First-principles data

When substitutional lead on the silicon site in glassy Si$_2$N$_2$O (site-to-site average) is calculated with HSE (remark: this method missed its lab check in oxides; a learned potential made the glass), the vertical trap level above the valence band edge for q = 0 → -1 is 3.92 eV, the vertical trap depth below the conduction band edge for q = 0 → -1 is 0.76 eV, the vertical trap level above the valence band edge for q = -1 → 0 is 1.10 eV, the vertical trap depth below the conduction band edge for q = -1 → 0 is 3.45 eV, the vertical trap level above the valence band edge for q = -1 → -2 is 3.63 eV and the vertical trap depth below the conduction band edge for q = -1 → -2 is 1.03 eV. We ran r2SCAN+rVV10 on glassy In$_{25.6}$Mg$_{7.3}$W$_{5.4}$O$_{61.8}$ (remark: a learned potential made the glass) and found that its electronic dielectric constant ε$_{el}$ is 4.24 and its static relative permittivity is 18.7.